Simulation summary

1. BiVSe₄ (space group Cmcm, orthorhombic), cell parameters taken from BiPSe₄: r2SCAN average distance from each atom to its closest neighbor 2.342 Å, average distance from the V site to its 4 nearest neighbors 2.277 Å
2. K₃P (space group P6₃/mmc, hexagonal), sheared by +3.6% between the [11̄00] and [0001] axes: LDA (remark: doubtful) harmonic mean of the directional hole effective masses 1.508 m0
3. HfZrSe₃Te (space group P2₁/m, monoclinic): PBE density of states within about 0.4 eV of the Fermi energy 0.197 states/eV per atom
4. CdZn₃Te₄ (space group Cm, monoclinic), (001)-plane biaxial strain: -1.5%: PET-OMat-S (machine-learned potential) mean atomic volume 31 Å3/atom
5. TaNbO₅ (space group P2₁/m, monoclinic), sheared by +2.25% between the [100] and [010] axes: PBEsol average distance from each atom to its closest neighbor 1.888 Å, minimum distance from Ta to its nearest neighbors 1.875 Å, longest Ta bond length in the first coordination shell 2.193 Å
6. Mg7ZnO8 (space group Cmmm): PBEsol computed minimum direct energy gap 3.817 eV
7. TiZrCN (space group P4/mmm, tetragonal): PBEsol lowest Γ-point phonon frequency excluding acoustic modes (imaginary reported as negative) 237.6 cm-1
8. BaY₂Zr (space group P6̄m2, hexagonal): PBE (remark: doubtful) mean carrier speed at the Fermi energy 2.400 10⁵ m/s